Computed values

β-Si3N4 (P63/m), P on Si's site next to P on Si's site, charge +1, spin 1/2, about C1 symmetry, nucleus: N with 1 P at 1.69 Å and 2 Si at 1.72 to 1.76 Å, 1.69 Å from the atom with the most spin by r²SCAN on HSE06 geometries (remark: this charge is never the stable one; in a test radical the isotropic part was over 25% off the all-electron value) => a_iso(¹⁴N) 52.6 MHz, dipolar hyperfine coupling T of ¹⁴N (A∥ = A_iso + 2T) 4.44 MHz
wurtzite gallium mononitride (P6₃mc), Li_Ga center, charge +1, spin 3/2, about Cs symmetry, nucleus: N with 3 Ga at 1.95 Å and 1 Li at 2.20 Å, with the most spin, mean of 3 alike by DD-PBE0 on HSE06 geometries (remark: a lower, rearranged state exists; the ground state is unsure) => a_iso(¹⁴N) 6.82 MHz, dipolar hyperfine coupling T of ¹⁴N (A∥ = A_iso + 2T) 10.0 MHz, ¹⁴N quadrupole coupling constant e²qQ/h 3.42 MHz, N↑ − N↓ in the atom's Voronoi cell 0.656 electrons
sinoite (disilicon dinitride oxide), V_N–V_Si center, charge +1, spin 1, about C1 symmetry, nucleus: N with 2 Si at 1.72 Å, with the most spin by PBEsol on HSE06 geometries => a_iso(¹⁴N) 9.31 MHz, dipolar hyperfine coupling T of ¹⁴N (A∥ = A_iso + 2T) 17.2 MHz, ¹⁴N quadrupole coupling constant e²qQ/h 4.64 MHz, N↑ − N↓ in the atom's Voronoi cell 0.758 electrons
corundum (aluminum(III) oxide), N_O–V_O center, charge +2, spin 1/2, about C1 symmetry, nucleus: N with 4 Al at 1.86 to 2.21 Å, part of the defect and with the most spin by r²SCAN on HSE06 geometries (remark: in a test radical the isotropic part was over 25% off the all-electron value) => a_iso(¹⁴N) 46.6 MHz, dipolar hyperfine coupling T of ¹⁴N (A∥ = A_iso + 2T) 38.5 MHz
w-aluminium nitride, O_N–V_N center, charge +1, spin 1/2, about Cs symmetry, nucleus: N with 4 Al at 1.88 to 1.90 Å, 3.56 Å from the atom with the most spin, mean of 2 alike by DD-PBE0 on HSE06 geometries => a_iso(¹⁴N) 11.5 MHz, dipolar hyperfine coupling T of ¹⁴N (A∥ = A_iso + 2T) 1.32 MHz, ¹⁴N quadrupole coupling constant e²qQ/h -0.32 MHz, N↑ − N↓ in the atom's Voronoi cell 0.030 electrons
zinc-blende boron nitride, V_B–V_N center, charge +1, spin 1/2, about Cs symmetry, nucleus: N with 3 B at 1.52 Å, with the most spin by DD-PBE0 on HSE06 geometries => a_iso(¹⁴N) 54.2 MHz, dipolar hyperfine coupling T of ¹⁴N (A∥ = A_iso + 2T) 33.4 MHz, ¹⁴N quadrupole coupling constant e²qQ/h 2.38 MHz, N↑ − N↓ in the atom's Voronoi cell 0.625 electrons